r2SCAN+rVV10 predicts that LiOH·2H2O in #8 has a volume of 7.1 Å³ per atom.
r2SCANh predicts that SrCaMgP2 in #156 has a theoretical band gap of 2.44 eV.
PBE0 gives Rb2HgBeF6 in #225 a theoretical band gap of 5.38 eV.
r2SCAN predicts that NaVO(AsO4) in #14 has a magnetic moment of 0.00 μB per atom.